Computed values

compound & symmetry & system & method & remark & result \\
\hline
theta-Al$_{2}$O$_{3}$ & - & Al-site Mg paired with H in an interstitial position (Mg$_{\mathrm{Al}}$–H$_{\mathrm{i}}$), charge -1, spin 1/2, on the Al site with 6 O at a mean 1.93 Å, about C1 symmetry, nucleus: O with 3 Al at 1.77 to 1.87 Å, 2.26 Å from the atom with the most spin & DD-PBE0 on HSE06 geometries & this charge is never the stable one & isotropic ¹⁷O HFCC -33.8 MHz; axial component of the ¹⁷O hyperfine tensor, (A∥ − A$_{iso}$)/2 -5.54 MHz; ¹⁷O NQCC 3.07 MHz; spin density integrated over the atom's Voronoi cell 0.031 electrons \\
monoclinic ZrO2 & P21/c & Nb on Zr's site next to Y on Zr's site, charge -1, spin 1/2, about C1 symmetry, nucleus: O with 3 Zr at 2.12 to 2.29 Å and 1 Nb at 2.20 Å, 2.2 Å from the atom with the most spin & PBEsol on HSE06 geometries & - & isotropic ¹⁷O HFCC 0.98 MHz; axial component of the ¹⁷O hyperfine tensor, (A∥ − A$_{iso}$)/2 -3.28 MHz; spin density integrated over the atom's Voronoi cell 0.032 electrons \\
baddeleyite-type HfO$_{2}$ & - & Hf-site Si paired with Cu in an interstitial position (Si$_{\mathrm{Hf}}$–Cu$_{\mathrm{i}}$), charge 0, spin 1/2, about C1 symmetry, nucleus: O with 1 Cu at 2.02 Å and 3 Hf at 2.13 to 2.22 Å, 2.02 Å from the atom with the most spin & DD-PBE0 on HSE06 geometries & - & isotropic ¹⁷O HFCC -38.1 MHz; axial component of the ¹⁷O hyperfine tensor, (A∥ − A$_{iso}$)/2 -8.82 MHz; ¹⁷O NQCC -1.32 MHz; spin density integrated over the atom's Voronoi cell 0.055 electrons \\
beta-Ga$_{2}$O$_{3}$ & C2/m & O-site Se (SeO), charge +3, spin 1/2, on the O site with 3 Ga at a mean 1.91 Å, about C1 symmetry, nucleus: O with 3 Ga at 1.87 to 2.00 Å, 2.57 Å from the atom with the most spin & r²SCAN on HSE06 geometries & this charge is never the stable one; in a test radical the isotropic part was over 25% off the all-electron value & isotropic ¹⁷O HFCC -53.0 MHz; axial component of the ¹⁷O hyperfine tensor, (A∥ − A$_{iso}$)/2 -25.3 MHz \\
rutile GeO2 & P42/mnm & Ga on Ge's site next to Si on Ge's site, charge 0, spin 1/2, about Cs symmetry, nucleus: O with 1 Si at 1.83 Å and 2 Ge at 1.92 Å, 2.51 Å from the atom with the most spin, mean of 2 alike & r²SCAN on HSE06 geometries & in a test radical the isotropic part was over 25% off the all-electron value & isotropic ¹⁷O HFCC -10.1 MHz; axial component of the ¹⁷O hyperfine tensor, (A∥ − A$_{iso}$)/2 -11.8 MHz \\
α-quartz SiO2 & P3221 & Mg on Si's site next to S on O's site, charge +1, spin 1/2, about C1 symmetry, nucleus: O with 2 Si at 1.61 to 1.64 Å, 3.01 Å from the atom with the most spin & r²SCAN on HSE06 geometries & this charge is never the stable one; in a test radical the isotropic part was over 25% off the all-electron value & isotropic ¹⁷O HFCC -15.5 MHz; axial component of the ¹⁷O hyperfine tensor, (A∥ − A$_{iso}$)/2 -2.42 MHz \\
ordered Hf$_{0.5}$Zr$_{0.5}$O$_{2}$ & Pc & Zr-site Y (YZr), polar orthorhombic phase, Hf and Zr in alternate (001) planes, charge 0, spin 1/2, about C1 symmetry, nucleus: O with 2 Hf at 2.11 to 2.16 Å, 1 Y at 2.38 Å and 1 O at 2.39 Å, with the most spin & DFT-HSE06 & a lower, rearranged state exists & isotropic ¹⁷O HFCC -49.5 MHz; axial component of the ¹⁷O hyperfine tensor, (A∥ − A$_{iso}$)/2 -102 MHz; ¹⁷O NQCC -11.2 MHz; quadrupolar asymmetry parameter η$_{Q}$ 0.13; spin density integrated over the atom's Voronoi cell 0.660 electrons; atomic s spin population ρ$_{s}$ (PAW sphere) 0.011 electrons \\